DFT results

ZrV3Co2 in Fmm2 by r2SCAN meta-GGA => mean distance from Zr to its 15 nearest neighbours 2.892 Å